Simulation summary

calcium scandium oxide (P2₁/m, #11) / DFT-r2SCAN / electron band mass 1.35 m₀
Ir2Si (Fm-3m) / DFT (LDA) / frequency of the lowest Γ-point optical mode (negative values denote imaginary frequencies) 163.5 cm-1